First-principles data

Ba₂As [I4/mmm] was studied in the RPA on formation and cohesion (on r²SCAN's orbitals), where its ACFDT-RPA formation energy equals -1.02 eV per atom and its E_coh (RPA) equals 3.16 eV per atom.
Within r2SCAN, Sn₂MgY₃ [P4₂/mmc] is found to have a V/N of 28 Å^3/atom.
AgCu₂P₂ [P1] was studied in r²SCAN+rVV10, where its density equals 6.41 g/cm³, its energy relative to the most stable decomposition products equals 62 meV atom⁻¹, its E_coh per atom equals 3.76 eV per atom and its density of states at the Fermi energy equals 0.20 per eV per atom.
Within r2SCAN, Cu₂NdLiO₄ [P4/mmm] is found to have a V/N of 12 Å^3/atom.